Co2LiNaCs4F12 (R3m) | PBE0 (remark: doubtful: it includes the strain energy of another functional's geometry) | energy relative to the composition-weighted average of Cs2NaCoF6 and Cs2LiCoF6 in their R-3m forms -29.86 meV/atom